DFT results

r²SCAN predicts that Ca2Pt2In3 (space group C2/m) has a real part of the dielectric function at 633 nm of -6.4 and an ε2 at 633 nm of 16.
r²SCAN gives RuO2F2 (space group P41212) a real part of the dielectric function at 633 nm of 0.88 and an ε2 at 633 nm of 5.6.
r²SCAN gives CuGaPPd4 (space group P4/mmm) a real part of the dielectric function at 633 nm of -3.5 and an ε2 at 633 nm of 20.
r²SCAN gives Ir2LaNSi2 (space group I4/mmm) a real part of the dielectric function at 633 nm of 7.2 and an ε2 at 633 nm of 8.7.
r²SCAN predicts that Pt3Sc3Zn (space group Cmcm) has a real part of the dielectric function at 633 nm of -4.2 and an ε2 at 633 nm of 14.
r²SCAN predicts that Ge2La6Si (space group Immm) has a real part of the dielectric function at 633 nm of -2.7 and an ε2 at 633 nm of 24.
r²SCAN gives S2Sc3 (space group R-3c) a real part of the dielectric function at 633 nm of -1.6 and an ε2 at 633 nm of 10.
r²SCAN predicts that Sr2Rh3Ga (space group R-3m) has a real part of the dielectric function at 633 nm of -2.7 and an ε2 at 633 nm of 22.
r²SCAN predicts that niobium arsenide (space group I41md) has a real part of the dielectric function at 633 nm of 9.3 and an ε2 at 633 nm of 22.
r²SCAN predicts that AlAu2Hf3 (space group Fd-3m) has a real part of the dielectric function at 633 nm of -2.3 and an ε2 at 633 nm of 20.
r²SCAN predicts that Al3Hf4Nb (space group P4/mmm) has a real part of the dielectric function at 633 nm of 5.7 and an ε2 at 633 nm of 34.
r²SCAN gives BaIn12Ir6 (space group R-3m) a real part of the dielectric function at 633 nm of -0.32 and an ε2 at 633 nm of 18.
r²SCAN predicts that GaNb4Si (space group P4/mcc) has a real part of the dielectric function at 633 nm of 1.3 and an ε2 at 633 nm of 26.
r²SCAN predicts that PtRh3Sb4Sr2 (space group P-4m2) has a real part of the dielectric function at 633 nm of -3.1 and an ε2 at 633 nm of 8.9.
r²SCAN predicts that AlRh4Sc2Zn (space group P4/mmm) has a real part of the dielectric function at 633 nm of -6.9 and an ε2 at 633 nm of 17.
r²SCAN predicts that C2Cr2Sc (space group Fddd) has a real part of the dielectric function at 633 nm of 1.0 and an ε2 at 633 nm of 16.
r²SCAN gives In5LaPd (space group P4/mmm) a real part of the dielectric function at 633 nm of -15 and an ε2 at 633 nm of 24.
r²SCAN gives CRe2Si2Th2 (space group C2/m) a real part of the dielectric function at 633 nm of 12 and an ε2 at 633 nm of 19.
r²SCAN gives Ag2Pt7Y3 (space group R-3m) a real part of the dielectric function at 633 nm of -1.3 and an ε2 at 633 nm of 22.
r²SCAN predicts that NiZn6Zr2 (space group P-3m1) has a real part of the dielectric function at 633 nm of -1.1 and an ε2 at 633 nm of 18.
r²SCAN gives Cu2Ga4Mg (space group C2/m) a real part of the dielectric function at 633 nm of -23 and an ε2 at 633 nm of 35.
r²SCAN gives Mg4Pt15Sc (space group P4/mmm) a real part of the dielectric function at 633 nm of -0.28 and an ε2 at 633 nm of 25.
r²SCAN gives AlGa2Rh4Y (space group R-3m) a real part of the dielectric function at 633 nm of 2.4 and an ε2 at 633 nm of 21.
r²SCAN gives BRh4Sr (space group P6/mmm) a real part of the dielectric function at 633 nm of -6.8 and an ε2 at 633 nm of 23.